{"compound": "OH-terminated α-cristobalite SiO2(101) with 4.9 single Si-OH groups per nm²", "system": "band of the C-C stretch of CH2 bonded to two C (mixed with the bend of CH bonded to two C and Ir; rock of CH2 bonded to two C; the 3rd highest in wavenumber of 4 such; one mode per cell) at the reacting site after the step O-H* + Ir(EtCp)(cod) → O-Ir(cod)* + EtCpH (cod = 1,5-cyclooctadiene), 1.6 nm² surface cell", "method": "r²SCAN+rVV10", "remark": "not checked against measurements; the product may have lower forms", "absolute IR intensity A per cell (E-field perpendicular to the surface) [km/mol]": 1.4}